Simulation summary

Formula, System, Method, Remark, Result
"Hf0.5Zr0.5O2:Zn (Pca2₁, 3.12% cation-site substitution, 1.56% of O sites vacant for charge balance)", "biaxially strained (+2%) (001) film, single Zr16Hf15ZnO63 SQS, coherent polarization reversal by exchange of the polar and nonpolar spacer layers", DFT-LDA, not checked against measurements, "energy barrier to polarisation reversal, ΔEb 23.9 meV per formula unit; ΔE between final and initial polarization states, E_final − E_initial, with dopants kept on their original sites 12.8 meV per formula unit; Ps = ΔP/2 along the c axis 46.7 μC cm⁻²"
polar orthorhombic (Pca21) ZrO2 with Ga on 6.25% of the cation sites and compensating vacancies on 1.56% of the O sites, "(001) film at +1% biaxial strain, one quasi-random Zr30Ga2O63 cell, uniform polarization reversal with the polar and spacer layers swapping roles", HSE06 on r²SCAN+rVV10 geometries, not checked against measurements, "energy barrier to polarisation reversal, ΔEb 13.9 meV per formula unit"